At the r2SCAN+U level, CrLaO₆SnSr in Pc shows an electrons per atom (filled shells, Sn 5s) of 0.6, a band centre from the valence band top (filled shells, Sn 5s) of -7.39 eV, an electrons per atom (filled shells, Sn 5p) of 0.9, a band centre from the valence band top (filled shells, Sn 5p) of -4.79 eV, an electrons per atom (filled shells, O 2p) of 5.0 and a band centre from the valence band top (filled shells, O 2p) of -2.86 eV.